Within HSE06, InTlAl3Sb5 in Imm2 is found to have a computed band gap of 0.9 eV.